DFT results

* gas-phase ion-pair formation e⁻ + GaMe2(O2CH) → GaMe2⁺ + O2CH⁻ + e⁻: ωB97M-V//ωB97X-D3(BJ) (remark: not checked against measurements) thermochemical threshold energy at 0 K 7.51 eV
* electron-impact dissociative attachment of TiCl3(OCH2CF3) gas forming TiCl2(OCH2CF3) and Cl⁻: r2SCAN-D4//ωB97X-D3(BJ) (remark: not checked against measurements) thermochemical threshold energy at 0 K 0.67 eV
* gas-phase reaction e + SeOF3 → SeOF2 + F⁺ + 2e: PBE0-D3(BJ)//ωB97X-D3(BJ) (remark: not checked against measurements) thermochemical threshold energy at 0 K 18.37 eV
* AsOF2⁺ + F + 2e⁻ channel in electron ionization of gaseous AsOF3: B2GP-PLYP-D3(BJ)//ωB97X-D3(BJ) (remark: not checked against measurements) thermochemical threshold energy at 0 K 15.20 eV
* gas-phase ion-pair formation e⁻ + SnH3(SiMe3) → SnH2(SiMe3)⁺ + H⁻ + e⁻: r2SCAN-D4//ωB97X-D3(BJ) (remark: not checked against measurements) thermochemical threshold energy at 0 K 9.06 eV
* gas-phase dissociative ionization e⁻ + HfCl3(NHMe) → HfCl3 + NHMe⁺ (rearranged) + 2 e⁻: CCSD(T)//ωB97X-D3(BJ) (remark: not checked against measurements) thermochemical threshold energy at 0 K 10.39 eV
* gas-phase dissociative electron attachment e⁻ + BMe(OEt) → B(OEt)⁻ (as loosely held pieces) + CH3: ωB97M-V//ωB97X-D3(BJ) (remark: not checked against measurements) thermochemical threshold energy at 0 K 1.49 eV
* gas-phase ion-pair formation e⁻ + ZnEt(CF3) → Zn(CF3)⁻ + C2H5⁺ + e⁻: B2GP-PLYP-D3(BJ)//ωB97X-D3(BJ) (remark: not checked against measurements) thermochemical threshold energy at 0 K 9.21 eV
* gas-phase ion-pair formation e⁻ + SeH(iPr) → Se(iPr)⁺ + H⁻ + e⁻: PBE0-D3(BJ)//ωB97X-D3(BJ) (remark: not checked against measurements) thermochemical threshold energy at 0 K 11.01 eV
* the gas-phase dissociative ionization e⁻ + CH2FCHF → CH2FCH + F⁺ + 2 e⁻, parent molecule: 1,2-difluoroethyl radical: ωB97M-V//ωB97X-D3(BJ) (remark: not checked against measurements; a ground state's spin is unsure) thermochemical threshold energy at 0 K 22.69 eV
* Ni(NH2)⁺ + I + 2e⁻ channel in electron ionization of gaseous NiI(NH2): ωB97M-V//ωB97X-D3(BJ) (remark: not checked against measurements) thermochemical threshold energy at 0 K 10.48 eV
* electron-induced heterolytic cleavage C2F5CN → CF3CFCN⁺ + F⁻ in the gas phase, parent molecule: pentafluoropropionitrile: ωB97M-V//ωB97X-D3(BJ) (remark: not checked against measurements) thermochemical threshold energy at 0 K 11.40 eV
* electron-impact dissociative attachment of SiCl2(OH2) gas forming SiCl(OH2) and Cl⁻: PBE0-D3(BJ)//ωB97X-D3(BJ) (remark: not checked against measurements) thermochemical threshold energy at 0 K 0.88 eV
* gas-phase dissociative ionization e⁻ + SnF4(py) → SnF3(py)⁺ + F + 2 e⁻, py: pyridine: PBE0-D3(BJ)//ωB97X-D3(BJ) (remark: not checked against measurements) thermochemical threshold energy at 0 K 11.65 eV
* gas-phase dissociative ionization e⁻ + PMe3 → PMe2 + CH3⁺ + 2 e⁻: PBE0-D3(BJ)//ωB97X-D3(BJ) (remark: not checked against measurements) thermochemical threshold energy at 0 K 13.01 eV
* the gas-phase dissociative ionization e⁻ + BH2Br → BHBr⁺ + H + 2 e⁻: PBE0-D3(BJ)//ωB97X-D3(BJ) (remark: not checked against measurements) thermochemical threshold energy at 0 K 11.85 eV
* gas-phase dissociative electron attachment e⁻ + Al(hfac) → Al + hfac⁻, hfac: hexafluoroacetylacetonato: r2SCAN-D4//ωB97X-D3(BJ) (remark: not checked against measurements) thermochemical threshold energy at 0 K 1.17 eV
* the gas-phase dissociative electron attachment e⁻ + CHFClI → CHFI⁻ + Cl: CCSD(T)//ωB97X-D3(BJ) (remark: not checked against measurements) thermochemical threshold energy at 0 K 1.81 eV
* CrO(NH2)2⁺ + O + 2e⁻ channel in electron ionization of gaseous CrO2(NH2)2: PBE0-D3(BJ)//ωB97X-D3(BJ) (remark: not checked against measurements; the double hybrid and the other functionals disagree; a structure keeps a stray imaginary mode) thermochemical threshold energy at 0 K 12.48 eV
* the gas-phase dissociative ionization e⁻ + c-C4H2F6 → C4H2F5⁺ (SMILES F[C]1CC(F)(F)C1(F)F) + F + 2 e⁻, parent molecule: 1,1,2,2,3,3-hexafluorocyclobutane: PBE0-D3(BJ)//ωB97X-D3(BJ) thermochemical threshold energy at 0 K 13.82 eV
* the gas-phase dissociative ionization e⁻ + TaCl3Br2 → TaCl2Br2⁺ + Cl + 2 e⁻: B2GP-PLYP-D3(BJ)//ωB97X-D3(BJ) (remark: not checked against measurements) thermochemical threshold energy at 0 K 10.56 eV
* the gas-phase dissociative ionization e⁻ + Sn(allyl) → Sn + allyl⁺ + 2 e⁻: PBE0-D3(BJ)//ωB97X-D3(BJ) (remark: not checked against measurements; an atom's spin-orbit lowering may be too small) thermochemical threshold energy at 0 K 10.23 eV
* dissociative ionization of gaseous SiCl2(C2H4) by electron impact to give rearranged SiCl(C2H4)⁺, neutral Cl and 2 outgoing electrons: PBE0-D3(BJ)//ωB97X-D3(BJ) (remark: not checked against measurements) thermochemical threshold energy at 0 K 11.89 eV
* electron ionization of gaseous CdI with loss of a neutral iodine atom to leave Cd⁺ + 2e⁻: CCSD(T)//ωB97X-D3(BJ) (remark: not checked against measurements) thermochemical threshold energy at 0 K 9.82 eV